DFT results

We ran DFT-HSE06 on C on Al's site next to a vacancy of O in alpha-Al2O3 (R-3c) (charge 0, spin 1/2, about C1 symmetry, nucleus: O with 3 Al at 1.76 to 1.84 Å, 2.75 Å from the atom with the most spin) (remark: this charge is never the stable one) and found that its a_iso(¹⁷O) is -9.94 MHz, its anisotropic part b of the ¹⁷O hyperfine interaction (A∥ = a_iso + 2b) is -3.20 MHz, its eQV_zz/h at the ¹⁷O nucleus is 3.76 MHz, its EFG asymmetry parameter η is 0.51, its net unpaired spin inside the atomic Voronoi polyhedron is 0.021 electrons and its s contribution to the site's PAW-sphere spin magnetisation is 0.001 electrons.
We ran DFT-HSE06 on an As-on-O substitution (As_O) in wurtzite ZnO (P6₃mc, no. 186) (charge +1, spin 1, about C1 symmetry, nucleus: O with 4 Zn at 1.92 to 1.99 Å, 3.34 Å from the atom with the most spin) and found that its a_iso(¹⁷O) is -9.90 MHz, its anisotropic part b of the ¹⁷O hyperfine interaction (A∥ = a_iso + 2b) is -4.98 MHz, its eQV_zz/h at the ¹⁷O nucleus is -0.86 MHz, its EFG asymmetry parameter η is 0.40, its net unpaired spin inside the atomic Voronoi polyhedron is 0.058 electrons and its s contribution to the site's PAW-sphere spin magnetisation is 0.003 electrons.
We ran DFT-HSE06 on N on O's site next to Sn on Si's site in α-quartz SiO2 (P3221) (charge 0, spin 1/2, about C1 symmetry, nucleus: O with 2 Si at 1.61 Å, 3.01 Å from the atom with the most spin) and found that its a_iso(¹⁷O) is -2.16 MHz, its anisotropic part b of the ¹⁷O hyperfine interaction (A∥ = a_iso + 2b) is -1.04 MHz, its eQV_zz/h at the ¹⁷O nucleus is -5.58 MHz, its EFG asymmetry parameter η is 0.14, its net unpaired spin inside the atomic Voronoi polyhedron is 0.005 electrons and its integrated p spin density inside the atomic PAW sphere is 0.004 electrons.
When an O monovacancy (V_O) in cubic Y₂O₃ (Ia-3, no. 206) (charge -1, spin 1/2, about C1 symmetry, nucleus: O with 4 Y at 2.21 to 2.29 Å, 4.54 Å from the atom with the most spin) is calculated with PBEsol on HSE06 geometries, the a_iso(¹⁷O) is -6.33 MHz, the anisotropic part b of the ¹⁷O hyperfine interaction (A∥ = a_iso + 2b) is -2.06 MHz and the net unpaired spin inside the atomic Voronoi polyhedron is 0.041 electrons.
We ran DFT-HSE06 on a Ti-on-Hf substitution (Ti_Hf) in ordered Hf₀.₅Zr₀.₅O₂ (Pc, no. 7) (polar orthorhombic phase, Hf and Zr in alternate (001) planes, charge +2, spin 1, about C1 symmetry, nucleus: O with 1 Ti at 1.94 Å, 2 Zr at 2.16 to 2.36 Å and 1 Hf at 2.31 Å, 2.66 Å from the atom with the most spin) (remark: a lower, rearranged state exists) and found that its a_iso(¹⁷O) is -2.74 MHz, its anisotropic part b of the ¹⁷O hyperfine interaction (A∥ = a_iso + 2b) is -2.71 MHz, its eQV_zz/h at the ¹⁷O nucleus is 1.33 MHz, its EFG asymmetry parameter η is 0.52, its net unpaired spin inside the atomic Voronoi polyhedron is 0.029 electrons and its s contribution to the site's PAW-sphere spin magnetisation is 0.001 electrons.
When a Zn-on-Ga substitution (Zn_Ga) in monoclinic Ga₂O₃ (charge 0, spin 1/2, on the Ga site with 4 O at a mean 1.84 Å, about Cs symmetry, nucleus: O with 1 Zn at 2.02 Å and 2 Ga at 2.04 to 2.05 Å, with the most spin) is calculated with PBEsol on HSE06 geometries, the a_iso(¹⁷O) is -23.1 MHz, the anisotropic part b of the ¹⁷O hyperfine interaction (A∥ = a_iso + 2b) is -80.2 MHz, the eQV_zz/h at the ¹⁷O nucleus is -6.52 MHz and the net unpaired spin inside the atomic Voronoi polyhedron is 0.556 electrons.
When Ta in an interstitial position (Taᵢ) in monoclinic HfO₂ (charge +2, spin 1/2, about C1 symmetry, nucleus: O with 1 Ta at 2.12 Å and 4 Hf at 2.13 to 2.44 Å, 2.12 Å from the atom with the most spin) is calculated with r2SCAN on HSE06 geometries (remark: in a test radical the isotropic part was over 25% off the all-electron value), the a_iso(¹⁷O) is -8.67 MHz and the anisotropic part b of the ¹⁷O hyperfine interaction (A∥ = a_iso + 2b) is -2.83 MHz.
When an O monovacancy (V_O) in monoclinic ZrO₂ (P2₁/c, no. 14) (charge -1, spin 1/2, on the O site with 4 Zr at a mean 2.21 Å, about C1 symmetry, nucleus: O with 3 Zr at 2.05 to 2.14 Å, 5.2 Å from the atom with the most spin) is calculated with DFT-HSE06, the a_iso(¹⁷O) is -6.21 MHz, the anisotropic part b of the ¹⁷O hyperfine interaction (A∥ = a_iso + 2b) is -0.60 MHz, the eQV_zz/h at the ¹⁷O nucleus is -0.78 MHz, the EFG asymmetry parameter η is 0.52, the net unpaired spin inside the atomic Voronoi polyhedron is 0.005 electrons and the s contribution to the site's PAW-sphere spin magnetisation is 0.001 electrons.
When a F–H defect pair (F_O–Hᵢ) in Si₂N₂O (Cmc2₁, no. 36) (charge -1, spin 1/2, about Cs symmetry, nucleus: O with 2 Si at 1.63 Å, 3.66 Å from the atom with the most spin) is calculated with DD-PBE0 on HSE06 geometries (remark: this charge is never the stable one), the a_iso(¹⁷O) is -3.60 MHz, the anisotropic part b of the ¹⁷O hyperfine interaction (A∥ = a_iso + 2b) is -1.66 MHz, the eQV_zz/h at the ¹⁷O nucleus is -5.11 MHz and the net unpaired spin inside the atomic Voronoi polyhedron is 0.009 electrons.
We ran r2SCAN on HSE06 geometries on a Cu-on-Ti substitution (Cu_Ti) in anatase TiO₂ (charge 0, spin 3/2, about C2v symmetry, nucleus: O with 1 Cu at 2.02 Å and 2 Ti at 2.10 Å, 2.02 Å from the atom with the most spin) (remark: a lower, rearranged state exists; in a test radical the isotropic part was over 25% off the all-electron value) and found that its a_iso(¹⁷O) is -46.2 MHz and its anisotropic part b of the ¹⁷O hyperfine interaction (A∥ = a_iso + 2b) is -36.0 MHz.
We ran DD-PBE0 on HSE06 geometries on an O monovacancy (V_O) in zircon-type HfSiO₄ (charge -1, spin 1/2, about Cs symmetry, nucleus: O with 1 Si at 1.62 Å and 2 Hf at 2.10 to 2.24 Å, 2.24 Å from the atom with the most spin, mean of 2 alike) (remark: this charge is never the stable one) and found that its a_iso(¹⁷O) is -11.9 MHz, its anisotropic part b of the ¹⁷O hyperfine interaction (A∥ = a_iso + 2b) is -3.92 MHz, its eQV_zz/h at the ¹⁷O nucleus is -3.08 MHz and its net unpaired spin inside the atomic Voronoi polyhedron is 0.040 electrons.
We ran r2SCAN on HSE06 geometries on Hg on Ga's site in InGaZnO4 (P2/m) (Ga and Zn ordered in rows, charge 0, spin 1/2, about Cs symmetry, nucleus: O with 2 Zn at 1.94 Å, 1 Ga at 2.02 Å and 1 Hg at 2.20 Å, 2.72 Å from the atom with the most spin) (remark: in a test radical the isotropic part was over 25% off the all-electron value) and found that its a_iso(¹⁷O) is -22.3 MHz and its anisotropic part b of the ¹⁷O hyperfine interaction (A∥ = a_iso + 2b) is -21.1 MHz.